Computed values

The (100) surface of WGeSi (I4mm) (film 8.2 angstroms in thickness) was studied in PET-MAD-S 1.6 (machine-learned potential), where its surface formation energy equals 2.46 J m-2. IrCoNiAl₃ (P4mm) was studied in PET-OMat-S (machine-learned potential), where its B_0 equals 183 GPa. A two-dimensional structure of PbSi₃C₃Sn (P3m1) (2-layer) was studied in PW91 (remark: doubtful: the k-mesh, or the interpolation on it, may be too coarse), where its density of electronic states g(E) within roughly 0.2 eV on either side of the Fermi level equals 0.211 states/eV per atom. A neutral Ge vacancy in GeSi3O8 (P2/m) (48-atom cell, from the pure elements) was studied in PBE, where its defect formation enthalpy ΔH_f equals 10.12 eV. V_{Sn}× (next to 1 C) in Sn₃CGe₂ (P3m1) (24-atom cell, chemical potentials of the pure elements) was studied in r2SCAN, where its defect formation enthalpy ΔH_f equals 2.52 eV. V_{P}× (next to 3 Al and 1 In) in CuPt-type In₀.₅Al₀.₅P (28-atom supercell) was studied in BLYP, where its total magnetic moment per cell equals 1 μ_B and its largest atomic spin magnetic moment equals 0.151 μ_B. Within SevenNet-0 (machine-learned potential), CsRbSb2O6 (Fm-3m) is found to have a transverse wave speed c_T in a polycrystalline solid of 3.650 km s⁻¹ and a Debye temperature derived from elastic moduli of 495.5 K. InGaAl2As2Sb2 (Fmm2) was studied in r2SCAN, where its electron effective mass m* equals 0.14 m0.